First-principles data

| formula | symmetry | case | functional | remark | result |
|---|---|---|---|---|---|
| interstitial O in a non-crystalline In-Ga-Zn mixed oxide (In:Ga:Zn = 1:1:2 by moles of metal) | - | site relaxing to a peroxide at q = 0, d(O–Zn) = 1.96 Å and d(O–In) = 2.16 Å on the first O, d(O–Zn) = 2.00, 2.25 Å on the second | r2SCAN | a learned potential made the glass; not checked against measurements, and a related check on crystals missed; a single hole may be bound too weakly; one site in one model | (0/−) acceptor level below the conduction band 0.45 eV; (−/2−) double acceptor level below the conduction band 0.85 eV; (0/−) acceptor level above the valence band 0.98 eV; (−/2−) double acceptor level above the valence band 0.57 eV |
| intermetallic BaPd₂Bi₂ | P2₁/m | crystal structure from r2SCAN, cell edges b, a, c in order of increasing length | r2SCAN + spin-orbit coupling + Boltzmann transport with a constant relaxation time | the same calculation in r2SCAN missed its lab check on Hall coefficients for a constant mean free path; without dispersion, so weakly bound layers or chains may lie too far apart; so anisotropic that a polycrystal's value can lie far from the mean | ordinary Hall coefficient R0 in the weak-field limit at 295 K, averaged over directions (negative for electron-like carriers) 5.34 ×10⁻¹⁰ m³/C |
| amorphous mixed oxide of indium, gallium and zinc in the atomic proportions 1:1:4 | - | O atom (bonded to 1 Ga and 2 Zn; 3.59 Å from the defect) at an O vacancy holding one H (charge +1; as H on metal; the missing O was bonded to 1 In and 3 Zn; nearest metals Zn at 1.7 Å, Zn at 1.9 Å, In at 2.2 Å, Zn at 2.5 Å and Ga at 3.6 Å) | r2SCAN | not checked against measurements; a learned potential made the glass; without the cell's charged background, about 0.2 eV higher per unit of positive charge; with the core hole its sign may differ | initial-state O 1s core-level shift (CLS) from the mean O binding energy in the defect-free film -0.21 eV; ΔEB(O 1s, initial state) with respect to the same site in the defect-free cell -0.01 eV |
| reaction Al(Me-amd)* → Al* + Me-amd* on Al/Sc-terminated Al3Sc(111) | - | Me-amd: N,N'-dimethylacetamidinate | rev-vdW-DF2 | this method missed its lab check | energy barrier for the surface reaction from the adsorbed initial state 0.44 eV |
| amorphous Al₂O₃ with 7.2 OH/nm² | - | reaction O-H* + HfCl4 → O-HfCl3* + HCl at a full inhibitor layer of bis(dimethylamino)dimethylsilane (bound by SiMe2(NMe2)2 + H* → SiC4H12N* + C2H7N; 1.8 per nm²), 10 Pa gas pressure, 1.11 nm² cell | transition-state theory on ωB97M-V//r2SCAN+rVV10 | not checked against measurements; a lower path may exist; from a constrained structure, not a true saddle; one patch of a glass that a learned potential made; the slab has a lower form; the top may be a constrained point on the way into the layer; with estimated vibrations | activation energy of the reaction from the adsorbed state, from the local Arrhenius slope at 250 °C 1.44 eV; log10 k_fwd (k_fwd in s⁻¹, adsorbed reactant) at 250 °C 0.4; log10 of the reactive sticking probability at 250 °C -2.2 |
| amorphous Ga-Zn oxide (Ga:Zn = 1:2) | - | O atom (bonded to 1 Ga and 3 Zn; 3.39 Å from the defect) at an O vacancy (charge +2; the missing O was bonded to 4 Zn; nearest metals Zn at 2.2 Å, Zn at 2.6 Å, Zn at 3.0 Å, Ga at 3.1 Å and Zn at 3.2 Å) | HSE06 on r2SCAN geometries | such values missed their lab check; a learned potential made the glass | ¹⁷O NMR quadrupolar coupling parameter C_Q -1.55 MHz |
| bare (001) surface of C54-TiSi₂ | - | surface Ti atom (bonded to H and 7 Si, and to C and Al of the adsorbate; 0.1 Å above the adsorbate-free surface's top heavy atom) beside reacted AlMe2Cl (inserted into a surface bond), 0.64 nm⁻² coverage | RPBE ΔSCF on r2SCAN+rVV10 geometries | its lab check passed, but had no case like this; the thin slab distorts; the surface is metastable, as it has a lower form; other products may be lower | binding energy offset of the titanium 2p3/2 photoemission peak from the substrate's own peak 0.54 eV |
| post-reaction complex of the ligand exchange AlCl₃ + Al(C₂H₅)₃ → Al(C₂H₅)Cl₂ + Al(C₂H₅)₂Cl in the gas phase | - | S = 0 | PBE0-D3(BJ)//ωB97X-D3(BJ) | not checked against measurements | enthalpy minus the summed enthalpies of the isolated reactants, all at 298 K -173.3 kJ/mol |
| diplatinum silicide(101) surface | I4/mmm | 16.4 Å slab, relaxed in the 1×1 cell, cut between atomic planes 1.64 Å apart, with Pt outermost on both sides, for the outermost Pt atom | r2SCAN | - | outward relaxation relative to the bulk-terminated position -0.25 Å; lateral displacement relative to the bulk-terminated position 0.29 Å; partial charge from Bader analysis -0.94 e; d_min(Pt-Si) 2.37 Å |
| wurtzite Ga0.75Sc0.25N with B on 2.08% of the cation sites | - | stress-free, one quasi-random Ga35Sc12BN48 cell | PBEsol | not checked against measurements | electromechanical coupling coefficient k_t² 6.9 % |
| surface reaction AlH(N(CH₃)₃)(ads) → Al(N(CH₃)₃)(ads) + H(ads) on NiAl(110) with Al/Ni termination | - | - | rev-vdW-DF2 | - | length of the breaking Al-H bond in the transition state 2.52 Å; transition-state imaginary-mode wavenumber with immobile slab atoms, sign dropped 422 cm-1; net Bader charge of the adsorbate at the transition state 0.57 e; ZPE correction to Ea,fwd -0.05 eV |
| gaseous OsF2 | - | name: osmium difluoride | ωB97M-V//ωB97X-D3(BJ) | not checked against measurements | first vertical ionization energy 10.17 eV; adiabatic ionization energy 10.03 eV; vertical first electron affinity 2.36 eV; adiabatic electron affinity EA_ad 2.41 eV; first VDE of the corresponding monoanion 2.48 eV |